DFT results

Formula, Space group, Case, Theory, Remark, Result
HfSiO4, I41/amd, "yttrium–phosphorus complex (Y_Hf–P_Si), charge -1, spin 1/2, about C1 symmetry, nucleus: Y with 8 O at 2.22 to 2.41 Å, part of the defect, 3.79 Å from the atom with the most spin", HSE06, this charge is never the stable one, net unpaired spin inside the atomic Voronoi polyhedron 0.001 electrons; p-orbital spin population in the atom's PAW sphere 0.001 electrons; integrated d spin density inside the atomic PAW sphere 0.001 electrons
diamond-cubic Ge, -, "substitutional manganese dopant, at the measured lattice, charge -2, spin 5/2, about Td symmetry, nucleus: Ge with 4 Ge at 2.44 to 2.45 Å, 8.0 Å from the atom with the most spin, mean of 12 alike", DD-PBE0 on HSE06 geometries, -, net unpaired spin inside the atomic Voronoi polyhedron 0.006 electrons
zinc-blende SiC, -, "boron–aluminum complex (B_C–Al_Si), 3C polytype, charge -1, spin 1/2, about C3v symmetry, nucleus: Si with 4 C at 1.87 to 1.89 Å, 4.66 Å from the atom with the most spin, mean of 3 alike", r2SCAN on HSE06 geometries, -, net unpaired spin inside the atomic Voronoi polyhedron 0.006 electrons
monoclinic HfO2, -, "copper–indium complex (Cu_i–In_Hf), charge -1, spin 1/2, about C1 symmetry, nucleus: Hf with 7 O at 2.04 to 2.28 Å, 4.36 Å from the atom with the most spin", PBEsol on HSE06 geometries, this charge is never the stable one, net unpaired spin inside the atomic Voronoi polyhedron 0.022 electrons
wurtzite AlN, P63mc, "Ti on Al's site next to interstitial H, charge +1, spin 1/2, about Cs symmetry, nucleus: Ti with 4 N at 1.94 to 2.14 Å, part of the defect and with the most spin", r2SCAN on HSE06 geometries, this charge is never the stable one, net unpaired spin inside the atomic Voronoi polyhedron 0.866 electrons
monoclinic ZrO2, -, "ruthenium substituting for zirconium, charge -1, spin 1/2, about C1 symmetry, nucleus: Zr with 7 O at 2.05 to 2.29 Å, 3.33 Å from the atom with the most spin", DD-PBE0 on HSE06 geometries, -, net unpaired spin inside the atomic Voronoi polyhedron 0.001 electrons
diamond cubic Si, -, "fluorine–sulfur complex (F_i–S_Si), charge 0, spin 1/2, about Cs symmetry, nucleus: Si with 1 S at 2.31 Å and 3 Si at 2.33 to 2.36 Å, with the most spin, mean of 2 alike", r2SCAN on HSE06 geometries, probably depends on the cell's size; sensitive to the k-mesh, net unpaired spin inside the atomic Voronoi polyhedron 0.068 electrons
α-Al2O3, -, "palladium substituting for aluminum, charge -1, spin 1, about C3 symmetry, nucleus: Pd with 6 O at 2.07 to 2.18 Å, part of the defect and with the most spin", PBEsol on HSE06 geometries, -, net unpaired spin inside the atomic Voronoi polyhedron 1.256 electrons
beta-Ga2O3, -, "hydrogen–zinc complex (H_i–Zn_Ga), charge +1, spin 1/2, on the Ga site with 4 O at a mean 1.84 Å, about C1 symmetry, nucleus: Ga with 6 O at 1.92 to 2.06 Å, 2.04 Å from the atom with the most spin", DD-PBE0 on HSE06 geometries, -, net unpaired spin inside the atomic Voronoi polyhedron -0.006 electrons
sinoite (Si2N2O), -, "nickel substituting for silicon, charge +1, spin 5/2, about C1 symmetry, nucleus: Si with 1 O at 1.61 Å and 3 N at 1.71 to 1.76 Å, 3.12 Å from the atom with the most spin", HSE06, -, net unpaired spin inside the atomic Voronoi polyhedron 0.006 electrons; PAW-sphere s spin population of the atom -0.002 electrons; p-orbital spin population in the atom's PAW sphere -0.005 electrons; integrated d spin density inside the atomic PAW sphere 0.006 electrons
bixbyite In2O3, -, "silver substituting for indium, charge -1, spin 1/2, on the In site with 6 O at a mean 2.19 Å, about C2 symmetry, nucleus: In with 6 O at 2.14 to 2.24 Å, 3.77 Å from the atom with the most spin, mean of 2 alike", r2SCAN on HSE06 geometries, -, net unpaired spin inside the atomic Voronoi polyhedron 0.001 electrons
zinc-blende GaAs, F-43m, "Ir on Ga's site, charge +1, spin 1/2, about C3v symmetry, nucleus: Ga with 4 As at 2.44 to 2.48 Å, 4.08 Å from the atom with the most spin, mean of 3 alike", HSE06, sensitive to the k-mesh, net unpaired spin inside the atomic Voronoi polyhedron 0.032 electrons; PAW-sphere s spin population of the atom 0.009 electrons; p-orbital spin population in the atom's PAW sphere 0.020 electrons; integrated d spin density inside the atomic PAW sphere 0.003 electrons
ZrHfO4, Pc, "magnesium–lanthanum complex (Mg_Hf–La_Hf), polar orthorhombic phase, Hf and Zr in alternate (001) planes, charge 0, spin 1/2, about C1 symmetry, nucleus: La with 8 O at 2.20 to 2.98 Å, part of the defect, 4.46 Å from the atom with the most spin", DD-PBE0 on HSE06 geometries, "a lower, rearranged state exists", net unpaired spin inside the atomic Voronoi polyhedron 0.000 electrons
wurtzite GaN, P63mc, "silicon–lithium complex (Si_Ga–Li_Ga), charge +1, spin 1, about C1 symmetry, nucleus: Si with 4 N at 1.73 to 1.80 Å, part of the defect, 3.87 Å from the atom with the most spin", HSE06, -, net unpaired spin inside the atomic Voronoi polyhedron -0.001 electrons
diamond (C), -, "sulfur–boron complex (S_C–B_C), charge 0, spin 1/2, about Cs symmetry, nucleus: S with 3 C at 1.70 to 1.76 Å and 1 B at 1.72 Å, part of the defect and with the most spin", r2SCAN on HSE06 geometries, -, net unpaired spin inside the atomic Voronoi polyhedron 0.333 electrons
zinc-blende SiGe, -, "vacancy–tin complex (V_Si–Sn_Ge), an ordered alloy, charge -1, spin 1/2, about Cs symmetry, nucleus: Ge with 3 Si at 2.39 to 2.45 Å and 1 Sn at 3.02 Å, with the most spin, mean of 2 alike", HSE06, sensitive to the k-mesh, net unpaired spin inside the atomic Voronoi polyhedron 0.194 electrons; PAW-sphere s spin population of the atom 0.026 electrons; p-orbital spin population in the atom's PAW sphere 0.093 electrons